Task: estimate the Ziman's formula (on r²SCAN's electron-phonon coupling, with PBEsol's spin-orbit correction) result for ZrSi2-type HfGe2.
Answer: rise of the phonon-limited resistivity with temperature at 300 K in r2SCAN, with any correction for spin-orbit coupling 0.361 % per K

Q: What does Ziman's formula (on r²SCAN's electron-phonon coupling, with PBEsol's spin-orbit correction) give for Ta3Se2 (space group I4/mmm)?
A: The rise of the phonon-limited resistivity with temperature at 300 K in r2SCAN, with any correction for spin-orbit coupling is 0.353 % per K.

Task: estimate the Ziman's formula (on r²SCAN's electron-phonon coupling, with PBEsol's spin-orbit correction) result for ThTl3 (space group Pm-3m).
Answer: rise of the phonon-limited resistivity with temperature at 300 K in r2SCAN, with any correction for spin-orbit coupling 0.339 % per K

Q: What does Ziman's formula (on r²SCAN's electron-phonon coupling, with PBEsol's spin-orbit correction) give for Zn2HgPd5 (space group I4/mmm)?
A: The rise of the phonon-limited resistivity with temperature at 300 K in r2SCAN, with any correction for spin-orbit coupling is 0.350 % per K.

Task: estimate the Ziman's formula (on r²SCAN's electron-phonon coupling, with PBEsol's spin-orbit correction) result for WTc2Si (space group Fm-3m).
Answer: rise of the phonon-limited resistivity with temperature at 300 K in r2SCAN, with any correction for spin-orbit coupling 0.373 % per K

Task: estimate the Ziman's formula (on r²SCAN's electron-phonon coupling, with PBEsol's spin-orbit correction) result for TaLaSi3 (space group P63/mmc).
Answer: rise of the phonon-limited resistivity with temperature at 300 K in r2SCAN, with any correction for spin-orbit coupling 0.393 % per K

Q: What does Ziman's formula (on r²SCAN's electron-phonon coupling, with PBEsol's spin-orbit correction) give for La3SbSe2 (space group Immm)?
A: The rise of the phonon-limited resistivity with temperature at 300 K in r2SCAN, with any correction for spin-orbit coupling is 0.347 % per K.

Q: What does Ziman's formula (on r²SCAN's electron-phonon coupling, with PBEsol's spin-orbit correction) give for C14 Laves phase Re2Y?
A: The rise of the phonon-limited resistivity with temperature at 300 K in r2SCAN, with any correction for spin-orbit coupling is 0.352 % per K.